[rev-vdW-DF2 on r2SCAN+rVV10 geometries] lone strontium adatom on suspended monolayer graphene with a carbon monovacancy (remark: the same calculation in r2SCAN+rVV10 missed its lab check): binding energy at the most stable site, relative to the free atom (positive = bound) = 3.39 eV, energy at the penetration transition state, referenced to the free atom = 3.67 eV, energy at the most stable site relative to an adatom on the pristine sheet = -2.46 eV, energy difference between the penetration transition state and an adatom on the pristine sheet, positive if the transition state is higher = 4.60 eV
[r2SCAN on r2SCAN+rVV10 geometries] (2×2)-O_fcc/Ir(111) at θ_O = 0.25, Al atom (in CH3AlCl; bonded to Cl and C, and to O and 2 Ir of the surface) of reacted AlMe2Cl (split into CH3AlCl (on Ir and O) and CH3 (on O)), adsorption density 0.98 nm⁻² (remark: other products may be lower): atoms-in-molecules (AIM) charge on Al in the ground state = 2.33 e, QTAIM charge of Al in the presence of the core hole, including the hole's charge = 2.05 e, gain in QTAIM electron population of the adsorbate due to the core hole (exaggerates the charge transfer) = 1.13